DFT results

| formula | symmetry | system | functional | remark | result |
|---|---|---|---|---|---|
| WSiC₂ | P6₃mc | Al on the Si site, 1 in 8 | PBE | - | DOS within ~0.4 eV of EF 0.365 states/eV per atom |
| Sn₂Ge₃Si₇ | P3m1 | - | vdW-DF2 | - | DOS within ~0.4 eV of EF 0.093 states/eV per atom |
| BeTiNi₂ | P4/mmm | W on the Ti site, 25% W | PBEsol | - | DOS within ~0.4 eV of EF 0.614 states/eV per atom |
| Hf₂InC MAX phase | - | Sn on the In site, under +1.5% of biaxial strain in the (0001) plane (on the ordered crystal's own axes), 12.5% Sn | PBE | - | DOS within ~0.4 eV of EF 0.265 states/eV per atom |
| TaCuAl | Amm2 | - | PBEsol | - | DOS within ~0.4 eV of EF 0.569 states/eV per atom |
| Ti₂MoIrSi₄ | Pm | - | r2SCAN | doubtful: the average over energy may be far from the value at the Fermi level itself, and can even change the other way | DOS within ~0.4 eV of EF 0.535 states/eV per atom |
| MgY₂Ge₂ | P4/mbm | - | r2SCAN+rVV10 | - | DOS within ~0.4 eV of EF 0.266 states/eV per atom |
| monoclinic BaBiO₃ | C2/m | neutral C interstitial, 30-atom cell | r2SCAN | - | DOS within ~0.4 eV of EF 0.025 states/eV per atom |
| AuIn₂AgSn | Amm2 | - | r2SCAN | doubtful | DOS within ~0.4 eV of EF 0.359 states/eV per atom |
| Ti2ZrNbSi8 | Cm | - | PBEsol | - | DOS within ~0.4 eV of EF 0.340 states/eV per atom; TiNbSi₄–TiZrSi₄ mixing energy (Amm2 endmembers as reference) 2.497 meV per atom |
| Si₂CGe | P6₃mc | - | GFN1-xTB (tight binding) | - | DOS within ~0.4 eV of EF 0.128 states/eV per atom |
| PtAu | P-6m2 | Hg substituting for Au, 1 in 18 | PBEsol | - | DOS within ~0.4 eV of EF 0.554 states/eV per atom |
| delta′-NbN | - | - | optB86b-vdW | - | DOS within ~0.4 eV of EF 0.207 states/eV per atom |
| Ta₂BP | R3̄m | - | PBEsol | - | DOS within ~0.4 eV of EF 0.375 states/eV per atom |
| Y₄Ge₃ | I4̄3d | As on the Ge site, 16.7% As | LDA | - | DOS within ~0.4 eV of EF 0.574 states/eV per atom |
| Si3CGe2 | I-4m2 | N substituting for C, 1 in 5 | GFN1-xTB (tight binding) | - | DOS within ~0.4 eV of EF 0.188 states/eV per atom |
| HfTi₄N₅ | R3̄m | neutral N monovacancy (site 1 of 3), 40-atom cell | PBEsol | - | DOS within ~0.4 eV of EF 0.394 states/eV per atom |
| CsCl-type LiPb | - | neutral Pb monovacancy, 32-atom cell | PBE+D3 | - | DOS within ~0.4 eV of EF 0.358 states/eV per atom |
| TiMo₃S₄Te₄ | P3m1 | neutral Te monovacancy (site 1 of 4), 36-atom cell | PBE+D3(BJ) | - | DOS within ~0.4 eV of EF 0.306 states/eV per atom |
| ZrTiSe3Te | Pm | - | PBE+D3(BJ) | - | DOS within ~0.4 eV of EF 0.343 states/eV per atom |
| Co₂PtNi | Pmmm | Zn on the Pt site, 12.5% Zn | PBEsol | - | DOS within ~0.4 eV of EF 1.161 states/eV per atom; electron spin polarization in an energy window around EF -65.50 %; total spin moment ms of the cell 35.79 μB; largest on-site spin moment 1.761 μB |
| TiVRuC | P-3m1 | Ir substituting for Ru, 12.5% Ir | r2SCAN | - | DOS within ~0.4 eV of EF 0.665 states/eV per atom |
| Si₆C₅Sn | Pmm2 | - | PBEsol | - | DOS within ~0.4 eV of EF 0.108 states/eV per atom |
| PdPtGe | Pm | Zn on the Pd site (site 1 of 3), 16.7% Zn | PBE | - | DOS within ~0.4 eV of EF 0.190 states/eV per atom |